| crystal | symmetry | system | functional | result |
|---|---|---|---|---|
| MgZnO₂ | P4̄m2 | temperature: 300, grain: 20 | Boltzmann equation in PET-MAD, on a structure that the potential relaxed and DFT didn't | isotropic average of the lattice thermal conductivity κ_l at room temperature from MLP-based BTE calculations 39.53 W/m·K; κ_L along the highest-κ_L direction (BTE, MLIP, 300 K) 43.64 W/m·K; smallest eigenvalue of κ_lat (ML potential, phonon BTE, T = 300 K) 31.29 W/m·K; κ_L,max/κ_L,min at room temperature (MLIP, BTE) 1.39; mean lattice contribution to the thermal conductivity at room temperature with all elements monoisotopic (Boltzmann equation, machine-learnt potential) 43.04 W/m·K; average fractional linewidth Γ/ω at room temperature from the phonon BTE with an ML potential 0.85 % |
| Gd₂Hf₄O₁₁ | Cm | - | r²SCAN | cell volume per atom 12.2 A^3/atom |
| CaSnTe2 | C2/m | - | QSGW with the vertex | bandgap E_g (QSGW + vertex) 1.57 eV; minimum direct band gap from QSGW with vertex corrections 1.57 eV |
| Li₂CaAg₄ | I4/mmm | - | r²SCAN | line resistivity at 8 nm linewidth and 300 K (square cross-section, r2SCAN) 25.2 μΩ·cm |